Computed values

Calculations on the complex formed by a substitutional La impurity at the Zr site and a substitutional Ga impurity at the Hf site in HZO (#7) (polar orthorhombic phase, Hf and Zr in alternate (001) planes, charge -1, spin 1/2, about C1 symmetry, nucleus: O with 1 Hf at 2.12 Å, 1 O at 2.13 Å and 2 Zr at 2.15 to 2.19 Å, with the most spin) with HSE06 (remark: this charge is never the stable one) yield a net p spin on the atom (in its PAW sphere) of 0.437 electrons.

With HSE06, we obtain for a substitutional Pd impurity at the Hf site in monoclinic hafnium oxide (#14) (charge -1, spin 1/2, about C1 symmetry, nucleus: O with 1 Pd at 1.97 Å and 2 Hf at 2.05 to 2.07 Å, 1.97 Å from the atom with the most spin) a net p spin on the atom (in its PAW sphere) of 0.011 electrons.

Calculations on a substitutional Cu impurity at the B site in cubic boron nitride (#216) (charge 0, spin 1, about C2v symmetry, nucleus: N with 4 B at 1.54 to 1.57 Å, 3.93 Å from the atom with the most spin, mean of 4 alike) with HSE06 yield a net p spin on the atom (in its PAW sphere) of 0.011 electrons.

With HSE06, we obtain for the complex formed by a H interstitial and a substitutional F impurity at the O site in α-quartz germanium dioxide (charge +1, spin 1/2, about C1 symmetry, nucleus: O with 1 H at 0.99 Å and 2 Ge at 1.83 to 1.94 Å, 1.94 Å from the atom with the most spin) (remark: this charge is never the stable one) a net p spin on the atom (in its PAW sphere) of 0.058 electrons.

With HSE06, we obtain for Si on Y's site next to interstitial H in cubic Y2O3 (Ia-3) (charge +1, spin 1/2, on the Y site with 6 O at a mean 2.28 Å, about C1 symmetry, nucleus: O with 1 Si at 1.67 Å and 3 Y at 2.34 to 2.63 Å, 1.67 Å from the atom with the most spin) (remark: this charge is never the stable one) a net p spin on the atom (in its PAW sphere) of 0.057 electrons.

Calculations on the complex formed by a H interstitial and a substitutional Ga impurity at the Mg site in magnesium oxide (charge -1, spin 1/2, about C3v symmetry, nucleus: O with 5 Mg at 2.01 to 2.11 Å and 1 Ga at 2.28 Å, 2.28 Å from the atom with the most spin, mean of 3 alike) with HSE06 (remark: this charge is never the stable one) yield a net p spin on the atom (in its PAW sphere) of 0.064 electrons.

Calculations on the complex formed by a substitutional O impurity at the N site and a substitutional O impurity at the N site in aluminum nitride (charge -1, spin 1/2, about C1 symmetry, nucleus: N with 4 Al at 1.87 to 1.93 Å, 1.93 Å from the atom with the most spin) with HSE06 (remark: this charge is never the stable one) yield a net p spin on the atom (in its PAW sphere) of 0.023 electrons.

Calculations on F on O's site next to Zr on La's site in hexagonal La2O3 (P-3m1) (charge +1, spin 1/2, on the O site with 6 La at a mean 2.73 Å, about C1 symmetry, nucleus: O with 1 Zr at 2.16 Å and 3 La at 2.49 to 2.64 Å, 2.16 Å from the atom with the most spin) with HSE06 yield a net p spin on the atom (in its PAW sphere) of 0.005 electrons.

With HSE06, we obtain for Mo on Zr's site in monoclinic ZrO2 (P21/c) (charge -1, spin 3/2, about C1 symmetry, nucleus: O with 3 Zr at 2.09 to 2.16 Å, 2.73 Å from the atom with the most spin) a net p spin on the atom (in its PAW sphere) of 0.022 electrons.

Calculations on the complex formed by an O monovacancy and a substitutional Ga impurity at the Al site in θ-alumina (#12) (charge +1, spin 1/2, on the Al site with 4 O at a mean 1.77 Å and the O site with 3 Al at a mean 1.83 Å, about Cs symmetry, nucleus: O with 1 Ga at 1.87 Å and 3 Al at 1.92 to 1.97 Å, 1.87 Å from the atom with the most spin) with HSE06 (remark: this charge is never the stable one) yield a net p spin on the atom (in its PAW sphere) of 0.028 electrons.

With HSE06, we obtain for the complex formed by a substitutional Sn impurity at the Ga site and a substitutional Ca impurity at the Ga site in gallium nitride (charge +1, spin 1/2, about C1 symmetry, nucleus: N with 4 Ga at 1.92 to 1.96 Å, 2.87 Å from the atom with the most spin) a net p spin on the atom (in its PAW sphere) of 0.045 electrons.

With HSE06, we obtain for the complex formed by a substitutional Li impurity at the Zn site and a substitutional Hf impurity at the In site in monoclinic IGZO (#10) (Ga and Zn ordered in rows, charge +1, spin 1/2, on the In site with 6 O at a mean 2.19 Å, about C1 symmetry, nucleus: O with 2 Ga at 1.91 to 2.11 Å and 2 Zn at 1.98 to 2.02 Å, 2.67 Å from the atom with the most spin) a net p spin on the atom (in its PAW sphere) of 0.042 electrons.

With HSE06, we obtain for C on O's site next to Li on Ga's site in β-Ga2O3 (C2/m) (charge +1, spin 1/2, on the Ga site with 6 O at a mean 2.00 Å and the O site with 4 Ga at a mean 2.01 Å, about Cs symmetry, nucleus: O with 4 Ga at 1.85 to 2.09 Å, 3.87 Å from the atom with the most spin, mean of 2 alike) (remark: this charge is never the stable one) a net p spin on the atom (in its PAW sphere) of 0.004 electrons.

Calculations on Si on Hf's site next to Y on Hf's site in HfSiO4 (I41/amd) (charge -2, spin 1/2, about C1 symmetry, nucleus: O with 2 Si at 1.65 to 1.75 Å and 1 Hf at 2.31 Å, 1.75 Å from the atom with the most spin) with HSE06 yield a net p spin on the atom (in its PAW sphere) of 0.032 electrons.

With HSE06, we obtain for Os on Si's site in beta-Si3N4 (P63/m) (charge +2, spin 1, about Cs symmetry, nucleus: N with 2 Si at 1.80 Å and 1 Os at 1.89 Å, 1.89 Å from the atom with the most spin) (remark: the ground state is unsure) a net p spin on the atom (in its PAW sphere) of 0.166 electrons.

With HSE06, we obtain for the complex formed by a K interstitial and a substitutional C impurity at the Si site in quartz (silica) (#154) (charge 0, spin 1/2, about C1 symmetry, nucleus: O with 1 C at 1.38 Å, 1 Si at 1.64 Å and 1 K at 2.80 Å, 1.38 Å from the atom with the most spin) a net p spin on the atom (in its PAW sphere) of 0.063 electrons.